[ωB97X-D3(BJ)] intermediate in the gas-phase formation of ScBr2Cl and TiBrCl3 from ScBr3 and TiCl4 via ligand exchange, singlet spin state, old bonds retained alongside the new: Ti–Br distance (bond formed in the reaction) = 2.54 angstrom, Ti-Br Mayer bond order (bond formed by the reaction) = 0.69